Computed values

a free-standing (10-10) film of 12 cation layers cut from α (corundum, R-3c) Al2O3, indexed on a 4.8 × 4.8 × 13.0 Å cell, with 6 H2O taken up on each face per 62 Å² cell by r2SCAN+rVV10 (remark: not checked against measurements) → tensile (+) or compressive (−) surface stress along the cell's 4.75 Å axis 0.16 N/m, diagonal component of the surface stress tensor perpendicular to the 4.75 Å lattice vector (tension taken as positive) -3.21 N/m, magnitude of the surface shear stress along the 4.75 Å cell edge 0.00 N/m
free-standing SnO2(101) thin film (rutile, P42/mnm, 4 cation layers), nothing adsorbed on either face by r2SCAN+rVV10 (remark: not checked against measurements) → tensile (+) or compressive (−) surface stress along the cell's 4.75 Å axis 2.84 N/m, diagonal component of the surface stress tensor perpendicular to the 4.75 Å lattice vector (tension taken as positive) 3.10 N/m, magnitude of the surface shear stress along the 4.75 Å cell edge 0.01 N/m